Sc2O2Se (space group P-3m1, #164) by r²SCAN => energy of formation -3.22 eV per atom